1. Co (P63/mmc), free-standing 0.79 nm thick (0001) film, 4 atomic layers, with 9.6 O atoms/nm² adsorbed in an ordered layer on the top face, 300 K, current along [1-100]: RPBE on rescaled PBEsol geometries (remark: not checked against measurements; for the clean film: a lower magnetic state may have been missed) ballistic conductance relative to the clean film along the same crystal direction 0.800